First-principles data

r2SCAN+rVV10 gives tetrakis(dimethylamido)hafnium adsorbed on a full inhibitor layer of acetylacetone (enol) (bound by Hacac + NH2* → C5H7O2* + NH3; 3.4 per nm²), less one molecule per cell, on amorphous Si3N4 with 4.3 NH2 and 4.3 NH per nm² (1.16 nm² cell) (remark: one patch of a glass that a learned potential made; the slab has a lower form) a nearest-neighbour distance from the molecule's Hf to inhibitor O of 2.34 Å, a Δz of the precursor's Hf from the undisturbed layer's top heavy atom, positive above it of 2.4 Å and a net QTAIM (Bader) charge of the adsorbed species of 0.01 e.

r2SCAN+rVV10 predicts that HfCl4 adsorbed on a full inhibitor layer of acetic acid (bound by AcOH + OH* → C2H3O2* + H2O; 3.4 per nm²), less one molecule per cell, on amorphous WO3 with 4.1 OH per nm² (a model of tungsten's native oxide) (1.46 nm² cell) (remark: a structure isn't fully relaxed; one patch of a glass that a learned potential made) has a nearest-neighbour distance from the molecule's Hf to inhibitor O of 2.27 Å, a Δz of the precursor's Hf from the undisturbed layer's top heavy atom, positive above it of 0.5 Å and a net QTAIM (Bader) charge of the adsorbed species of -0.06 e.

r2SCAN+rVV10 gives HfCl4 adsorbed on a full inhibitor layer of acetic acid (bound by AcOH + OH* → C2H3O2* + H2O; 3.9 per nm²) on amorphous Ta2O5 with 4.7 OH/nm² (1.27 nm² cell) (remark: one patch of a glass that a learned potential made; the slab has a lower form) a nearest-neighbour distance from the molecule's Hf to inhibitor O of 2.11 Å, a Δz of the precursor's Hf from the undisturbed layer's top heavy atom, positive above it of -0.9 Å and a net QTAIM (Bader) charge of the adsorbed species of -0.10 e.

r2SCAN+rVV10 predicts that HfCl4 adsorbed on a full inhibitor layer of trimethoxy(propyl)silane (bound by Si(nPr)(OMe)3 + H* → SiC5H13O2* + CH4O; 2.8 per nm²) on amorphous SiO2 with 4.1 OH/nm² (1.45 nm² cell) (remark: one patch of a glass that a learned potential made; the slab has a lower form) has a nearest-neighbour distance from the molecule's Hf to inhibitor O of 2.26 Å, a Δz of the precursor's Hf from the undisturbed layer's top heavy atom, positive above it of 0.4 Å and a net QTAIM (Bader) charge of the adsorbed species of -0.06 e.

r2SCAN+rVV10 predicts that tetrakis(dimethylamido)hafnium adsorbed on a full inhibitor layer of HCOOH (bound by HCOOH → CHO2* + ½ H2; 6.7 per nm²), less one molecule per cell, on Cu (111), bare (1.48 nm² cell) (remark: the inhibitors move aside, over an unknown barrier) has a nearest-neighbour distance from the molecule's Hf to inhibitor O of 2.19 Å, a Δz of the precursor's Hf from the undisturbed layer's top heavy atom, positive above it of 2.5 Å and a net QTAIM (Bader) charge of the adsorbed species of 0.78 e.

r2SCAN+rVV10 gives tetrakis(dimethylamido)hafnium adsorbed on a full inhibitor layer of acetylacetone (enol) (bound by Hacac + OH* → C5H7O2* + H2O; 3.6 per nm²) on amorphous Al2O3 with 7.2 OH/nm² (1.11 nm² cell) (remark: one patch of a glass that a learned potential made; the slab has a lower form) a nearest-neighbour distance from the molecule's Hf to inhibitor O of 2.30 Å, a Δz of the precursor's Hf from the undisturbed layer's top heavy atom, positive above it of 1.6 Å and a net QTAIM (Bader) charge of the adsorbed species of 0.01 e.

r2SCAN+rVV10 predicts that HfCl4 adsorbed on a full inhibitor layer of acetic acid (bound by AcOH + OH* → C2H3O2* + H2O; 5.7 per nm²) on wurtzite-type CoO(0001) surface with a bridging OH coverage of 5.7 nm⁻² (model of the native oxide of Co) (1.40 nm² cell) has a nearest-neighbour distance from the molecule's Hf to inhibitor O of 2.17 Å, a Δz of the precursor's Hf from the undisturbed layer's top heavy atom, positive above it of 1.2 Å and a net QTAIM (Bader) charge of the adsorbed species of -0.07 e.